GGA-PBEsol predicts that a neutral gallium antisite on the manganese site (Ga_{Mn}) in Mn6FeGaN2 (Fm-3m, #225) (vs. pure elements, 40 atoms/cell) (remark: doubtful) has a formation energy of 2.3 eV.
r²SCAN predicts that Mg4ZnGa (P4/mmm, #123) has a density of states within about 0.2 eV of the Fermi level of 0.358 states/eV per atom.